* Rb2NiBr4Cl2 [I4/mmm, no. 139], (101)-oriented surface, 11.6 Å film: PBEsol+DMFT highest long-lived on-site d-electron moment in the paramagnetic (PM) phase 0.026 μB, highest instantaneous on-site magnetic moment of the d electrons 1.136 μB
* W2MoCrN4 [P-6m2, no. 187], (11-20)-oriented surface, 4.2 Å film: HSE (remark: doubtful: it includes the strain energy of another functional's geometry) specific surface energy 2.38 J/m2
* Cs3Ag3P2 [R-3m, no. 166]: TASK calculated largest energy gap near the Fermi level 2.353 eV, calculated ε(lowest unoccupied) − ε(highest occupied) 2.353 eV
* Sr3Rh4Zn2, thin film exposing the (001) face, about 8 Å thick (on the ordered crystal's own axes), with Pt for the outermost Rh: GGA-PBEsol E_vac − EF 2.93 eV
* MgPdAu6 [Fmmm, no. 69]: GGA-PBEsol E_f -0.25 eV per atom
* Mn3CdGe2 [P6/mmm, no. 191]: r²SCAN volume per atom 17.4 Å3/atom
* L12 CrPt3, Zr at the Cr position (Zr_Cr), 1 in 8: r²SCAN substitution energy -3.01 eV
* Zr2TaGe2 [P4/mbm]: AM05 calculated E_gap 0.00 eV
* WTiC2 [P31m], (10-10) surface, 14.8 Å film: HSE (remark: doubtful: it includes the strain energy of another functional's geometry) specific surface energy 1.63 J/m2
* CdGa6N2P5 [C2], middle pair: optPBE-vdW (remark: doubtful: it includes the strain energy of another functional's geometry) pair association energy (negative favors association) -0.147 eV
* Pt2PdTe6, (11-20) film, about 10 Å thick ({10-10} on the underlying hexagonal axes), with S for the outermost Te: GGA-PBEsol DOS near EF (about ±0.2 eV) 0.609 states/eV per atom
* SrCaNb2O6 [I-42m, no. 121], (100)-oriented surface, 8.4 Å film: r²SCAN E_vac − EF 2.61 eV
* BaSc2S3 [P-3m1, no. 164]: optB88-vdW E_f -2.15 eV per atom
* Ca4PtAu [P4/mmm, no. 123], (101)-oriented surface, 8.1 Å film: vdW-DF-C09 specific surface energy 0.76 J/m2
* KNaMg2P2 [P4mm, no. 99], neutral Mg monovacancy (V_Mg), 24-atom cell: HSE (remark: doubtful: the moment doesn't fit the electron count, so bands are partly filled on this k-mesh) calculated largest energy gap near the Fermi level 1.164 eV, calculated ε(lowest unoccupied) − ε(highest occupied) 0.000 eV, net spin magnetisation per cell 1.75 μB, largest on-site spin moment 0.215 μB
* Hf2TaAlC3 [R3m, no. 160], neutral Hf monovacancy (V_Hf) (site 2 of 2), 28-atom cell, from the pure elements: WC (remark: doubtful: it includes the strain energy of another functional's geometry) energy of formation 7.86 eV
* NaNb3O8 [Pmmn], Hf substituting for Nb (4-fold site), 1 in 12: HSE cell length a 3.789 Å, unit-cell parameter b 8.749 Å, unit cell dimension c 10.39 Å, average of the 4 shortest interatomic distances from the doping site 1.996 Å, atomic volume change ΔΩ/Ω0 0.636 %
* zinc tungsten oxide [P21/c, no. 14], (010)-oriented surface, 9.3 Å film: GGA-PBEsol specific surface energy 0.16 J/m2
* La6NO5 [C2/m, no. 12], neutral O monovacancy (V_O) (site 2 of 3), 36-atom cell: HSE DOS near EF (about ±0.4 eV) 0.355 states/eV per atom
* Ba3Ag2 [R-3], La substituting for Ba (14-fold site), 1 in 18: GGA-PBEsol DOS near EF (about ±0.4 eV) 1.013 states/eV per atom
* BiIn3S6 [P21/m, no. 11]: PET-OMat-S+D3(BJ) (machine-learned potential) volume per atom 22.9 Å3/atom
* TiP2O6F2 [P-3, no. 147], Si at the P position (Si_P), 1 in 6: HSE06+D3(BJ) calculated ε(lowest unoccupied) − ε(highest occupied) 0.000 eV
* ZrTi4Mn [C2/m, no. 12], (110)-oriented surface, 7.8 Å film: r²SCAN (remark: doubtful: the cells may differ in a second way, such as a distortion that only some of them made, so their differences needn't come from the stated change) DOS near EF (about ±0.2 eV) 1.297 states/eV per atom
* InGa2AlO6 [C2/c, no. 15], (100)-oriented surface, 9.3 Å film: r²SCAN E_vac − E_CBM 4.36 eV